thallium indium aluminum bromide TlInAl2Br8 in P-1 by B3LYP (remark: doubtful: it includes the strain energy of another functional's geometry) -> energy of mixing from TlAlBr4 and InAlBr4 in the C2/m structure -0.018 meV/atom